| compound | space group | case | functional | maximum first-shell N–neighbour separation r<sub>max</sub> [Å] | strain perpendicular to the (100) plane [%] |
|---|---|---|---|---|---|
| monoclinic Mo<sub>3</sub>TiN<sub>4</sub> | P2/m | (100) in-plane biaxial strain of -1.6% | r2SCAN meta-GGA | 2.187 | 1.243 |